Simulation summary

With r²SCAN, we obtain for B on Si's site next to C on Si's site in 4H-SiC in P63mc (in its lowest form at each charge) (remark: not checked against measurements) a minimum eigenvalue of the elastic dipole tensor P(q = +1), electron chemical potential at the VBM (positive for a defect that expands the host) of -24.0 eV, an intermediate principal value of the force dipole tensor (elastic dipole, positive for dilation of the crystal) in the +1 charge state, E<sub>F</sub> at the valence band top of -19.1 eV and an elastic dipole tensor, max. principal value (q = +1, E<sub>F</sub> at VBM, > 0 for expansion) of -11.4 eV.
With r²SCAN, we obtain for a La<sub>Al</sub>-Hf<sub>Al</sub> pair in α-Al<sub>2</sub>O<sub>3</sub> (in its lowest form at each charge) (remark: not checked against measurements) a minimum eigenvalue of the elastic dipole tensor P(q = +1), electron chemical potential at the VBM (positive for a defect that expands the host) of 38.5 eV, an intermediate principal value of the force dipole tensor (elastic dipole, positive for dilation of the crystal) in the +1 charge state, E<sub>F</sub> at the valence band top of 49.9 eV and an elastic dipole tensor, max. principal value (q = +1, E<sub>F</sub> at VBM, > 0 for expansion) of 49.9 eV.
Calculations on a Lu<sub>Hf</sub>-F<sub>O</sub> pair in monoclinic HfO<sub>2</sub> (in its lowest form at each charge) with HSE06 (remark: not checked against measurements) yield a lowest principal elastic dipole moment at charge 0 (positive sign: defect expands the lattice) of 3.7 eV, a second-largest principal component of the elastic dipole tensor for charge state 0 (positive if the defect expands the lattice) of 6.3 eV and a maximum eigenvalue of the elastic dipole tensor P<sub>ij</sub> for q = 0 (positive = expansive) of 9.6 eV.